HSE06+D3(BJ) gives Cl<sub>S</sub> (site 7 of 8) in NbS<sub>8</sub>W<sub>3</sub> [#6] (1 in 32) a density of states within about 0.4 eV of the Fermi energy of 0.169 states/eV per atom.